First-principles data

Crystal & System & Theory & Remark & Indium-115 isotropic HFC constant [MHz] & b(¹¹⁵In) (A∥ = a + 2b) [MHz] \\
\hline
bixbyite In$_{2}$O$_{3}$ & Zn-H pair ($\mathrm{Zn_{In}}$–$\mathrm{H_{i}}$), charge +1, spin 1/2, on the In site with 6 O at a mean 2.19 Å, about C1 symmetry, nucleus: In with 6 O at 2.13 to 2.29 Å, 4.79 Å from the atom with the most spin & PBEsol on HSE06 geometries & the isotropic part lacks core polarization & -65.7 & 2.82 \\